DFT results

Crystal & Space group & Functional & DOS within ~0.2 eV of E$_{F}$ [states/eV per atom] \\
\hline
La$_{6}$Co$_{2}$Pt & P-31m, no. 162 & SOGGA & 1.000 \\